Simulation summary

[GGA-PBEsol] ordered ScTe0.5S0.5 [R-3m]: lowest optical phonon at the zone centre (negative if imaginary) = 135.7 cm⁻¹, resistivity from phonons at 300 K (in the basal plane) = 40.70 μΩ cm, resistivity from phonons at 300 K (along c) = 206.5 μΩ cm, electron-phonon coupling constant λ = 0.322, electrons' mean free path at 300 K = 8.703 nm
[GGA-PBEsol] NiAuIn2 [R3m]: lowest optical phonon at the zone centre (negative if imaginary) = 50.14 cm⁻¹
[HSE06 hybrid DFT] RbPSSe2 [Immm]: lowest optical phonon at the zone centre (negative if imaginary) = 19.41 cm⁻¹
[EAM (force field)] Fe3PtCo2 [Cmmm]: lowest optical phonon at the zone centre (negative if imaginary) = 122.8 cm⁻¹
[DFT-LDA] Cu2CdGeS4 [I-42m]: lowest optical phonon at the zone centre (negative if imaginary) = 61.71 cm⁻¹
[PET-MAD-S 1.6 (machine-learned potential)] CuAl5 [I4/mcm]: lowest optical phonon at the zone centre (negative if imaginary) = 117.5 cm⁻¹
[GGA-PBEsol] RuRh2Zn [Cmmm]: lowest optical phonon at the zone centre (negative if imaginary) = 62.92 cm⁻¹
[GGA-PBEsol] GeSi5 [P3m1], at p = 1 GPa: lowest optical phonon at the zone centre (negative if imaginary) = 82.87 cm⁻¹, mean lattice thermal conductivity at 300 K = 59.83 W/(m K), lattice thermal conductivity across the c axis at 300 K = 66.44 W/(m K), lattice thermal conductivity along the c axis at 300 K = 46.59 W/(m K), mean lattice thermal conductivity at 300 K with a single isotope of each element = 66.36 W/(m K)